Calculated properties

With r2SCAN+DMFT at 600 K, paramagnetic, we obtain for Ni6GaSn [P4/mmm] (double counting: following, bands: r2scan, kelvin: 600) a charge gap of the paramagnetic DMFT solution of 0.0 eV.
With r2SCAN+U, we obtain for triclinic MnAgF₆ [P1̄] a magnetic moment of 0.25 μB per atom.
With DFT-r2SCAN, we obtain for the (331) face of cubic W₃V [Fm3̄m] a surface formation energy of 3.68 J m⁻².
Calculations on the (010) face of orthorhombic AlKRb₂O₃ [Cmme] with DFT-r2SCAN yield a surface formation energy of 0.53 J m⁻².